First-principles data

## ordered Cd<sub>0.4</sub>Zn<sub>0.6</sub>S in No. 160, +2.4% isotropic strain within the (0001) plane
DFT (PBEsol) results
lattice constant a: 4.000 Å
lattice constant c: 47.67 Å
density: 4.384 g/cm³
mean distance to the nearest neighbour: 2.372 Å
shortest distance from S to its first shell of neighbours: 2.316 Å
longest distance from S to its first shell of neighbours: 2.523 Å

## GeSi2N4 in I-42d
DFT (PBE) results
lattice constant a: 6.606 Å
lattice constant c: 6.699 Å
density: 4.199 g/cm³
mean distance to the nearest neighbour: 1.774 Å

## Ti<sub>4</sub>Bi<sub>6</sub>FeO<sub>18</sub> in No. 42
PBE+U results
lattice constant a: 5.651 Å
lattice constant b: 48.66 Å
lattice constant c: 5.865 Å

## ordered BaZr<sub>0.5</sub>Ti<sub>0.5</sub>O<sub>3</sub> in No. 99, +1.5% isotropic strain within the (001) plane
DFT (PBEsol) results
lattice constant a: 5.820 Å
lattice constant c: 4.122 Å
density: 6.062 g/cm³
mean distance to the nearest neighbour: 2.145 Å
shortest distance from Zr to its first shell of neighbours: 2.049 Å
longest distance from Zr to its first shell of neighbours: 2.122 Å

## PtCr<sub>2</sub>BC in No. 63
DFT (PBE) results
lattice constant a: 2.768 Å
lattice constant b: 11.32 Å
lattice constant c: 12.94 Å

## Ta3NbCo8 in R3m, spins ferromagnetic
DFT (PBEsol) results
lattice constant a: 4.693 Å
lattice constant c: 22.99 Å
density: 12.58 g/cm³
mean distance to the nearest neighbour: 2.473 Å

## CrTiSi<sub>4</sub> in No. 3
DFT (PBE) results
lattice constant a: 4.587 Å
lattice constant b: 12.79 Å
lattice constant c: 4.602 Å
β of the conventional cell: 119.6 °

## Ru<sub>3</sub>TiO<sub>8</sub> in No. 10, -2% isotropic strain within the (001) plane
DFT (PBEsol) results
lattice constant a: 4.435 Å
lattice constant b: 2.990 Å
lattice constant c: 9.260 Å
density: 6.479 g/cm³
mean distance to the nearest neighbour: 1.935 Å
shortest distance from O to its first shell of neighbours: 1.914 Å